{"compound": "Cl–Si(100)(2×1) with one Si–Cl bond per dimer atom", "system": "O atom (in C4H12HfO4; bonded to C and Hf, and to Si of the surface; one of 2 alike) of reacted Hf(OMe)4 (turned into C4H12Cl2HfO4 (with Cl2 from the slab, on Si)), coverage 0.85 × 10¹⁴ cm⁻²", "method": "r²SCAN on r²SCAN+rVV10 geometries", "remark": "other products may be lower", "Bader charge of O (ground state) [e]": -1.40, "Bader charge of O (with the core hole, counting its charge) [e]": -0.83, "adsorbate's gain of Bader electrons with the core hole (which overstates the charge transfer)": 0.23, "range of the initial-state O 1s shifts over the like atoms (highest less lowest) [eV]": 0.10}
{"compound": "CNH adsorbed on W(110)", "method": "rev-vdW-DF2", "remark": "this method missed its lab check", "formation energy (against CH4(g), NH3(g) and H2(g)) [eV]": 0.37}
{"compound": "the reaction Ta(NH3)F* → TaF* + NH3* on N-terminated ε-TaN(10-11)", "method": "RPBE//rev-vdW-DF2", "remark": "this method puts whole depositions too far uphill", "reaction energy (each species adsorbed separately) [eV]": -0.38}
{"compound": "methylated a-SiO2 representing SiOCH, with surface densities of 2.8 nm⁻² for Si-CH3 and 1.4 nm⁻² for OH", "system": "reaction O-H* + MoOCl4 → O-MoOCl3* + HCl, 10 Pa gas pressure, 1.45 nm² cell", "method": "transition-state theory on ωB97M-V//r²SCAN+rVV10", "remark": "r2SCAN+rVV10 missed its lab check on sticking probabilities; one patch of a glass that a learned potential made; the slab may have a lower form", "Arrhenius activation energy of the reaction from the adsorbed state (250 °C) [eV]": 0.69, "log10 of the rate constant of the reaction from the adsorbed state in s⁻¹ (250 °C)": 5.9, "log10 of the reverse rate constant in s⁻¹ (250 °C)": 7.1, "log10 of the reaction probability per collision (250 °C)": -4.3}
{"compound": "clean (110) surface of RuAl", "system": "surface Ru atom (bonded to H, 6 Al and 4 Ru, and to C and Hf of the adsorbate; 0.2 Å above the adsorbate-free surface's top heavy atom) beside reacted HfCp(NMe2)3 (split into C11H22HfN3 (on Al and Ru) and H (on Ru)), coverage 1.00 × 10¹⁴ cm⁻²", "method": "r²SCAN on r²SCAN+rVV10 geometries", "remark": "other products may be lower", "Bader charge of Ru (ground state) [e]": -1.39, "Bader charge of Ru (with the core hole, counting its charge) [e]": -1.35}
{"compound": "substitutional Sb on the Si site at the Si-terminated CoSi2(111)/N-terminated WC-type TaN(0001) coincidence interface", "system": "substitutional on Si (3.6 Å from the interface plane, one solute per 0.86 nm²), 7:12 commensurate cells, misorientation 10.9°, TaN strains -2.2% and -2.2%", "method": "r²SCAN", "remark": "not checked against measurements; an idealized interface, with no sites tried inside the TaN; a lower structure may exist; the clean interface may be only metastable", "segregation energy from a substitutional site in bulk CoSi2 (negative if bound) [eV]": -0.10}
{"compound": "gas-phase reaction Al(CH3CH(CH2)CH3)2(CH3) → Al(CH3CH(CH2)CH3)(CH3) + CH3CH(CH2)CH3", "method": "CCSD(T)//PBE0-D3(BJ)", "remark": "not checked against measurements", "reaction enthalpy at 298 K [kJ/mol]": 329.5}
{"compound": "t-HfO2:Al (P42/nmc) with 18.8% Al on the cation sublattice and 4.69% charge-compensating V_O on the O sublattice", "system": "no applied stress, one SQS realization with cell contents Hf26Al6O61", "method": "r²SCAN+rVV10", "remark": "the tetragonal cell is distorted, and is tetragonal only on average", "mean Bader charge of Al [e]": 2.59, "mean Bader charge of Hf [e]": 2.72, "mean Bader charge of O [e]": -1.42}